Computed values

Formula; Space group; System; Functional; Remark; Result
wurtzite GaP; -; hole carriers; PBEsol on HSE06 bands with spin–orbit coupling; -; "drift mobility along the a axis at room temperature 300 cm²/(V s); drift mobility μ_c along c at room temperature 180 cm²/(V s)"
rock-salt CaO; Fm-3m; holes; PBEsol on HSE06 bands with spin–orbit coupling; -; "carrier drift mobility (300 K) 17 cm²/(V s); 300 K thermoelectric weighted mobility (μ_W) 67 cm²/(V s); diffusion coefficient D at room temperature 0.44 cm²/s; transport lifetime τ_tr at room temperature 15 fs; percentage of resistivity due to acoustic-phonon scattering, rounded to the nearest 5 percent 5; conductivity mass (300 K) 1.6 m_e"
MgZnSe2; P-4m2; electron carriers; PBEsol on HSE06 bands; -; "drift mobility along the a axis at room temperature 450 cm²/(V s); drift mobility μ_c along c at room temperature 440 cm²/(V s)"
delafossite AgAlO2; R-3m; holes; PBEsol on HSE06 bands; "The mobility isn't shown to be converged with the carriers' mesh of wavevectors; The power factor isn't converged with the carriers' mesh of wavevectors"; "drift mobility along the a axis at room temperature 26 cm²/(V s); drift mobility μ_c along c at room temperature 24 cm²/(V s)"
AlAs; -; hole carriers; PBEsol on HSE06 bands with spin–orbit coupling; -; "carrier drift mobility (300 K) 210 cm²/(V s); 300 K thermoelectric weighted mobility (μ_W) 180 cm²/(V s); diffusion coefficient D at room temperature 5.4 cm²/s; transport lifetime τ_tr at room temperature 67 fs; percentage of resistivity due to acoustic-phonon scattering, rounded to the nearest 5 percent 25; conductivity mass (300 K) 0.58 m_e"
InAl3Sb4; P-43m; hole carriers; PBEsol on HSE06 bands with spin–orbit coupling; -; "carrier drift mobility (300 K) 420 cm²/(V s); 300 K thermoelectric weighted mobility (μ_W) 210 cm²/(V s); diffusion coefficient D at room temperature 11 cm²/s; transport lifetime τ_tr at room temperature 96 fs; percentage of resistivity due to acoustic-phonon scattering, rounded to the nearest 5 percent 25; conductivity mass (300 K) 0.40 m_e"
luzonite-type InGa3P4; P-43m; electrons; PBEsol on HSE06 bands; -; "carrier drift mobility (300 K) 1800 cm²/(V s); 300 K thermoelectric weighted mobility (μ_W) 110 cm²/(V s); diffusion coefficient D at room temperature 47 cm²/s; transport lifetime τ_tr at room temperature 190 fs; percentage of resistivity due to acoustic-phonon scattering, rounded to the nearest 5 percent 5; conductivity mass (300 K) 0.19 m_e"
3R-MoS2; R3m; electron carriers; PBEsol on HSE06 bands with spin–orbit coupling; "The mobility isn't shown to be converged with the carriers' mesh of wavevectors; Its two meshes differ by a factor of 1.5 or more, so the mobility and what follows from it may be far off; The power factor isn't converged with the carriers' mesh of wavevectors"; "carrier drift mobility (300 K) 200 cm²/(V s); 300 K thermoelectric weighted mobility (μ_W) 860 cm²/(V s); diffusion coefficient D at room temperature 5.2 cm²/s; transport lifetime τ_tr at room temperature 74 fs; conductivity mass (300 K) 0.64 m_e; m*_DOS (all valleys, 300 K) 2.6 m_e"